Q: What does hybrid DFT (HSE06) give for orthorhombic WMoIrCo (#47) (+2.4% biaxial (001) strain at constant perpendicular cell length)?
A: The calculated energy gap is 0.00 eV.